Simulation summary

Task: estimate the HSE06@PBE result for rhombohedral B4N3P (R-3m).
Answer: calculated band gap 3.65 eV

Task: estimate the SCAN result for orthorhombic W2AlN3 (tungsten aluminum nitride) (Immm).
Answer: calculated band gap 0.00 eV

Q: What does PBE0 give for BaPbTi2O6 (I4mm)?
A: The calculated band gap is 4.46 eV.

Q: What does GFN1-xTB (tight binding) give for a sheet of NbMo2S3Se3 (+0.5% biaxial strain in its plane)?
A: The calculated band gap is 0.00 eV.